Computed values

We ran HSE06 on r²SCAN geometries on an O atom (bonded to 2 In, 1 Ga and 1 Zn at 2.05 to 2.19 Å) in amorphous InGaZnO4 (a-InGaZnO4) (pristine, quenched model 3) (remark: such values missed their lab check; a learned potential made the glass) and found that its ¹⁷O QCC (C_Q) is -1.59 MHz.